Calculated properties

formula, symmetry, case, method, result
Hf2TaN2, R-3m, -, r²SCAN+rVV10, "near-Fermi-level density of states (DOS, window half-width ≈ 0.2 eV) 0.328 states/eV per atom"
Pd2P, Fm-3m, on the lattice of Cu2P, DFT (LDA), "near-Fermi-level density of states (DOS, window half-width ≈ 0.2 eV) 0.588 states/eV per atom; average band velocity magnitude at EF 6.338 10⁵ m/s"